{"formula": "AgGeP", "sg": "R3m", "xc": "HSE06", "remark": "doubtful", "hole conductivity effective mass (directional harmonic mean) [m0]": 0.341}
{"formula": "SrHgAsI", "sg": "R-3m", "xc": "optB88-vdW", "volume per atom [A^3/atom]": 33.8}
{"formula": "Sr2Zr3O8", "sg": "C2/m", "xc": "HSE06", "highest Gamma-point phonon wavenumber of the calculated cell [cm^-1]": 656.1}
{"formula": "RbNaZn2Bi2", "sg": "P-3m1", "xc": "HSE06", "calculated bandgap energy [eV]": 0.00}
{"formula": "Mo5Ir", "sg": "Cmmm", "xc": "PBEsol", "bulk elastic modulus [GPa]": 288}
{"formula": "Be2CuGaTe4", "sg": "I-42m", "xc": "GAM", "remark": "doubtful: it includes the strain energy of another functional's geometry", "ΔHf [eV/atom]": 0.02}
{"formula": "2H-ScCuO2", "case": "+1% uniaxial strain along [0001]", "xc": "PBEsol", "energy difference ΔE with respect to the unstrained lattice [meV per atom]": 1.207, "uniaxial normal stress (compression negative) [GPa]": 3.101}
{"formula": "SrLaPSe", "sg": "R3m", "xc": "PBEsol", "volume per atom [A^3/atom]": 28.4}
{"formula": "brownmillerite Sr2In2O5", "case": "+1% uniaxial strain along [001]", "xc": "PBEsol", "minimum optical phonon frequency ω_min at the Γ point (imaginary modes negative) [cm^-1]": 69.88}
{"formula": "MnRhPtAl", "sg": "F-43m", "case": "on the lattice of MnCoPtAl", "xc": "MS0", "DOS within ~0.2 eV of EF [states/eV per atom]": 0.318, "average Fermi velocity [10⁵ m/s]": 5.927, "spin polarization P close to the Fermi level [%]": 26.46, "maximum local spin moment [μ_B]": 3.863}
{"formula": "MgZn4O5", "sg": "C2/m", "xc": "r2SCAN+D3(BJ)", "remark": "doubtful: it includes the strain energy of another functional's geometry", "ΔHf [eV/atom]": -1.86}
{"formula": "K2ZnGeO4", "sg": "I-4", "xc": "BEEF-vdW", "calculated minimum direct band gap [eV]": 2.970}